Calculated properties

[LDA] bcc Fe (Im-3m): net spin moment = 2.01 μ_B/atom; vs lab value: saturation moment per atom 2.216 μB (near 0 K)
[GGA-PBEsol] Mn₄CoCu₇Al₄ (P-43m): net spin moment = 0.88 μ_B/atom
[WC] Mn2Fe3Al4 (P-3m1), at 4 GPa: net spin moment = 0.68 μ_B/atom
[r²SCAN] BaLaFeTaO6 (I-4), -0.8% uniaxial strain along [100]: net spin moment = 0.40 μ_B/atom
[TPSS] Cd₂Mn₂SSe₃ (P1), uniaxially strained by +2.4% along [001], zero transverse strain: net spin moment = 0.00 μ_B/atom
[rVV10+SOC] NpO₂F₂ (R-3m), +2% [11-20] uniaxial strain: net spin moment = 0.15 μ_B/atom
[r²SCAN] TaNbVO₆ (Cm), uud spin arrangement: net spin moment = 0.11 μ_B/atom
[GGA-PBEsol] HfMnCrO₆ (P312), keeping the TiMnCrO₆ lattice: net spin moment = 0.56 μ_B/atom
[r²SCAN] MgRuCo2C (P4/mmm), +3% biaxial strain in the (001) plane, other dimensions held (remark: doubtful: the run may have ended in a false, metastable or unconverged electronic or spin state): net spin moment = 0.61 μ_B/atom
[v2-sregTM] AlB2-type PuB₂ (remark: not the ground state): net spin moment = 1.26 μ_B/atom
[OFR2] Fe₅PtPdNi (Amm2): net spin moment = 1.88 μ_B/atom
[PBEsol+SOC] FePb (P6/mmm), all spins aligned parallel: net spin moment = 1.10 μ_B/atom
[LDA] MnCo (Pm-3m): net spin moment = 1.99 μ_B/atom
[GGA-PBEsol] Ta₃MoCo₂Cu₂ (P4mm): net spin moment = 0.09 μ_B/atom
[r²SCAN] Ti₃VCrN₅ (R3m): net spin moment = 0.36 μ_B/atom
[GGA-PBEsol] Y₄Co₃Pt (P4/mmm): net spin moment = 0.15 μ_B/atom